First-principles data

Compound	Case	Theory	Remark	Change in the energy barrier on including zero-point energy [eV]
H diffusion into the Mo(110) surface	10.7 at./nm² of adsorbed H (6 per simulation cell), surface-to-subsurface migration of the weakest-bound atom between its most stable sites, final depth up to 2.15 Å, others as surface spectators	rev-vdW-DF2	not checked against measurements; rough, as the saddle is mainly a motion of other atoms; the saddle leads to a state with another adatom moved	0